We ran r²SCAN+U on Ba4NiO6 (barium nickel oxide) in R-3c and found that its polaron mass for holes is 3.2 mₑ.

When CuHg2AlS4 (copper mercury aluminum sulfide) in I-4 is calculated with r2SCAN meta-GGA, the polaron mass for holes is 1.3 mₑ.

We ran r2SCAN meta-GGA on NbCu3Se3S in R3m and found that its polaron mass for holes is 0.84 mₑ.

We ran r2SCAN meta-GGA on ZnCu2GeSe2S2 in Fmm2 and found that its polaron mass for holes is 0.46 mₑ.

When CuGaSnS4 (copper gallium tin sulfide) in I-4 is calculated with r2SCAN meta-GGA, the polaron mass for holes is 1.3 mₑ.

When Sm3(BO3)S3 in P-1 is calculated with r2SCAN meta-GGA, the polaron mass for holes is 1.3 mₑ.

We ran r2SCAN meta-GGA on PtSrTeO6 in P312 and found that its polaron mass for holes is 17 mₑ.

When Sc(HCO2)3 in R-3c is calculated with r²SCAN+rVV10 and r²SCAN, the polaron mass for holes is 12 mₑ.

When chalcopyrite AlGaAs2 in I-42d is calculated with r2SCAN meta-GGA, the polaron mass for holes is 0.46 mₑ.

We ran r2SCAN meta-GGA on CuYCaTe2S in Cmcm and found that its polaron mass for holes is 0.67 mₑ.

We ran r2SCAN meta-GGA on Sn2Zn2AsP3 in C2 and found that its polaron mass for holes is 0.40 mₑ.

We ran r2SCAN meta-GGA on AgCd2GaS4 (silver cadmium gallium sulfide) in I-42m and found that its polaron mass for holes is 1.3 mₑ.

When La2N2Te in C2/c is calculated with r2SCAN meta-GGA, the polaron mass for holes is 0.96 mₑ.

When chalcopyrite magnesium germanium arsenide is calculated with r2SCAN meta-GGA, the polaron mass for holes is 0.30 mₑ.

We ran r2SCAN meta-GGA on SnZn2GeAs4 in I-4 and found that its polaron mass for holes is 0.37 mₑ.

We ran r²SCAN+U+rVV10 and r²SCAN+U on NiO2 (nickel dioxide) in R-3m and found that its polaron mass for holes is 3.9 mₑ.

When Pd2SnO6 (palladium tin oxide) in C2/m is calculated with r²SCAN+rVV10 and r²SCAN, the polaron mass for holes is 3.7 mₑ.

We ran r2SCAN meta-GGA on AgInHfS4 (silver indium hafnium sulfide) in Imma and found that its polaron mass for holes is 0.77 mₑ.

When BaSr3Bi2O (barium strontium bismuth oxide) in I4mm is calculated with r²SCAN+rVV10 and r²SCAN, the polaron mass for holes is 0.39 mₑ.

We ran r2SCAN meta-GGA on CdCu2SiSe2S2 in C2 and found that its polaron mass for holes is 1.0 mₑ.

When Cu2B2Se3S in C2 is calculated with r2SCAN meta-GGA, the polaron mass for holes is 0.48 mₑ.

We ran r²SCAN+rVV10 and r²SCAN on In2Ag2Se3S in C2 and found that its polaron mass for holes is 0.39 mₑ.

We ran r2SCAN meta-GGA on CuZnGaSe3 (copper zinc gallium selenide) in Cm and found that its polaron mass for holes is 0.57 mₑ.

We ran r²SCAN+rVV10 and r²SCAN on AgCd2AlSe4 (silver cadmium aluminum selenide) in I-42m and found that its polaron mass for holes is 1.1 mₑ.

We ran r²SCAN+rVV10 and r²SCAN on LuSBr in Pmmn and found that its polaron mass for holes is 1.1 mₑ.

We ran r2SCAN meta-GGA on AlTaO4 (aluminum tantalate) in Pnc2 and found that its polaron mass for holes is 6.6 mₑ.

We ran r²SCAN+rVV10 and r²SCAN on Ag2GaAlSe4 (silver gallium aluminum selenide) in I-4 and found that its polaron mass for holes is 0.62 mₑ.

We ran r2SCAN meta-GGA on Hg2ZnS3 (mercury zinc sulfide) in P3m1 and found that its polaron mass for holes is 0.81 mₑ.

When KZnP in P63/mmc is calculated with r2SCAN meta-GGA, the polaron mass for holes is 0.52 mₑ.

When ZnCd2Te2Se in Cmc21 is calculated with r²SCAN+rVV10 and r²SCAN, the polaron mass for holes is 0.53 mₑ.

When AgH3C5O3S in P-1 is calculated with r2SCAN meta-GGA, the polaron mass for holes is 9.7 mₑ.

When InGa2As3 (indium gallium arsenide) in Cc is calculated with r²SCAN+rVV10 and r²SCAN, the polaron mass for holes is 0.38 mₑ.